First-principles data

At the RPBE on rescaled r2SCAN geometries level, a freestanding (001) thin film (t = 0.78 nm) of moly disilicide (MoSi2) (I4/mmm) (6 atomic layers, both faces Si-terminated and cut 1.29 Å above the next Mo layer, with 9.7 H atoms/nm² adsorbed in an ordered layer on the top face) shows a density of states at the Fermi energy per conductor atom of 0.789 states/(eV atom).

According to PBEsol on rescaled r2SCAN geometries, a freestanding (100) thin film (t = 5.01 nm) of copper (Cu) (Fm-3m) (28 atomic layers) has a density of states at the Fermi level of 0.298 states/(eV atom).

According to r2SCAN on PBEsol geometries, WSi2 with an amorphous structure (melt-quenched) (remark: not fully relaxed; a learned potential made the glass) has a density of states at the Fermi level of 0.34 states/(eV atom) and an energy above the I4/mmm crystal of 0.478 eV/atom.

According to PBEsol on rescaled r2SCAN geometries, a free-standing 1.65 nm diameter [010] nanowire of NiSi (Pnma) (60 atoms per repeat, as Ni30Si30) (remark: partly reconstructed from the ideal cut) has a density of states at the Fermi level of 0.418 states/(eV atom).

According to r2SCAN on PBEsol geometries, OsSi with an amorphous structure (melt-quenched) (remark: not fully relaxed; a learned potential made the glass) has a density of states at the Fermi level of 0.38 states/(eV atom) and an energy above the Pm-3m crystal of 0.257 eV/atom.

According to RPBE on rescaled r2SCAN geometries, a freestanding nanowire (growth direction [110], diameter 0.93 nm) of niobium monophosphide (NbP) (I41md) (20 atoms per repeat, as Nb10P10) (remark: partly reconstructed from the ideal cut; functionals differ widely on its moments) has a density of states at the Fermi level of 0.859 states/(eV atom).

According to r²SCAN, a free-standing 1.71 nm thick (0001) film of Ru (P63/mmc) (8 atomic layers) has a density of states at the Fermi level of 0.936 states/(eV atom).

According to r²SCAN, a freestanding (111) thin film (t = 1.24 nm) of titanium disilicide (TiSi2) (Fddd) (with a the shortest axis and c the longest, 20 atomic layers, both faces Si-terminated and cut 0.28 Å above the next Si layer) (remark: partly reconstructed from the ideal cut) has a density of states at the Fermi level of 0.430 states/(eV atom).

At the GGA-PBEsol level, randomly placed Ge atoms on Si sites in NiSi2 (Fm-3m) (2.9 per 100 lattice sites, or 4% of the Si sites) shows a density of states at the Fermi level of 0.32 states/(eV atom).

According to RPBE on rescaled r2SCAN geometries, a freestanding (111) thin film (t = 1.37 nm) of molybdenum (Mo) (Im-3m) (15 atomic layers) has a density of states at the Fermi level of 0.806 states/(eV atom).

At the PBEsol + non-self-consistent spin-orbit coupling on rescaled r2SCAN geometries level, a free-standing 1.06 nm thick (110) film of IrAl (Pm-3m) (5 atomic layers, with 7.9 H atoms/nm² adsorbed in an ordered layer on the top face) shows a density of states at the Fermi energy per conductor atom of 0.252 states/(eV atom).

At the PBEsol on rescaled r2SCAN geometries level, a freestanding nanowire (growth direction [110], diameter 0.57 nm) of ruthenium monoaluminide (RuAl) (Pm-3m) (8 atoms per repeat, as Al4Ru4) (remark: functionals differ widely on its moments; its moments gain little, and may vanish with more k-points; another spin state competes) shows a density of states at the Fermi level of 1.15 states/(eV atom).

According to GGA-PBEsol, randomly placed Ni atoms on Al sites in NiAl (Pm-3m) (2.8 per 100 lattice sites, or 6% of the Al sites) has a density of states at the Fermi level of 0.46 states/(eV atom).

At the RPBE on rescaled PBEsol geometries level, a freestanding (110) thin film (t = 0.8 nm) of cobalt monoaluminide (CoAl) (Pm-3m) (4 atomic layers, with 8.9 N atoms/nm² adsorbed in an ordered layer on the top face) shows a density of states at the Fermi energy per conductor atom of 0.797 states/(eV atom).

At the GGA-PBEsol level, randomly distributed substitutional P on Ta sites in tantalum metal (Ta) (Im-3m) (6.0 per 100 lattice sites) shows a density of states at the Fermi level of 1.0 states/(eV atom).

At the GGA-PBEsol level, Ru65O35 with an amorphous structure (melt-quenched) (remark: not fully relaxed; a learned potential made the glass) shows a density of states at the Fermi level of 0.78 states/(eV atom).

At the RPBE on rescaled r2SCAN geometries level, a free-standing 1.84 nm thick (110) film of CuAl2 (I4/mcm) (17 atomic layers, both faces Al-terminated and cut 1.35 Å above the next Al layer, with 4.9 F atoms/nm² adsorbed in an ordered layer on the top face) shows a density of states at the Fermi energy per conductor atom of 0.379 states/(eV atom).

At the GGA-PBEsol level, randomly distributed substitutional N on C sites in tantalum monocarbide (TaC) (Fm-3m) (12.0 per 100 lattice sites, or 24% of the C sites) shows a density of states at the Fermi level of 0.34 states/(eV atom).

According to r²SCAN, a freestanding (0001) thin film (t = 1.3 nm) of tantalum mononitride (TaN) (P-6m2) (9 atomic layers, both faces Ta-terminated) (remark: magnetic here, unlike the bulk, perhaps spuriously; functionals differ widely on its moments; another spin state competes) has a density of states at the Fermi level of 0.279 states/(eV atom).

According to LDA on PBEsol geometries, randomly placed P atoms on Ir sites in Ir (Fm-3m) (2.9 per 100 lattice sites) has a density of states at the Fermi level of 0.90 states/(eV atom).

According to r2SCAN on PBEsol geometries, randomly placed W atoms on Ta sites in Ta2N (P-3m1) (12.1 per 100 lattice sites, or 18% of the Ta sites) (remark: a cell changed shape, which a film might not allow) has a density of states at the Fermi level of 0.44 states/(eV atom).

According to GGA-PBEsol, randomly placed Al vacancies in Al3Sc (Pm-3m) (2.9 per 100 lattice sites, or 4% of the Al sites) has a density of states at the Fermi level of 0.33 states/(eV atom).

At the r2SCAN on PBEsol geometries level, randomly distributed substitutional Pt on Al sites in PtAl (P213) (6.2 per 100 lattice sites, or 12% of the Al sites) shows a density of states at the Fermi level of 0.33 states/(eV atom).

At the RPBE on rescaled r2SCAN geometries level, a freestanding (111) thin film (t = 0.61 nm) of cobalt disilicide (CoSi2) (Fm-3m) (6 atomic layers, both faces Si-terminated and cut 0.77 Å above the next Co layer, with 8.2 F atoms/nm² adsorbed in an ordered layer on the top face) shows a density of states at the Fermi energy per conductor atom of 0.291 states/(eV atom).

At the PBEsol on rescaled r2SCAN geometries level, a free-standing 0.47 nm diameter [111] nanowire of Ag (Fm-3m) (7 atoms per repeat) (remark: run without spin, though it may be magnetic) shows a density of states at the Fermi level of 0.964 states/(eV atom).

At the r2SCAN on PBEsol geometries level, randomly distributed substitutional Zr on Si sites in zirconium disilicide (ZrSi2) (Cmcm) (2.9 per 100 lattice sites, or 4% of the Si sites) (remark: many defects may have changed form on relaxing) shows a density of states at the Fermi level of 0.25 states/(eV atom).

At the PBEsol + non-self-consistent spin-orbit coupling on rescaled r2SCAN geometries level, a freestanding nanowire (growth direction [0001], diameter 0.56 nm) of dipalladium silicide (Pd2Si) (P-62m) (6 atoms per repeat, as Pd4Si2) (remark: partly reconstructed from the ideal cut) shows a density of states at the Fermi level of 0.745 states/(eV atom).

At the RPBE on rescaled r2SCAN geometries level, a freestanding (110) thin film (t = 0.45 nm) of wolfram (W) (Im-3m) (2 atomic layers) shows a density of states at the Fermi level of 0.959 states/(eV atom).